Simulation summary

Cs2Na2PuS4 in C2/m by r2SCAN+rVV10 shifted to the HSE06 gap -> refractive index at 8° from [001] at a wavelength of 589 nm 2.18, real part of the refractive index at 589 nm with the electric field 21° off the b axis 2.46, 589 nm refractive index along an indicatrix axis inclined at 35° to a 2.52